BaCa2Ta2O8 in R3m was studied in DFT-PBEsol (remark: doubtful: the cell and its end members may not have kept one structure), where its alloy formation enthalpy from the R-3m parent compounds Ba3Ta2O8 and Ca3Ta2O8 equals 58.80 meV atom⁻¹.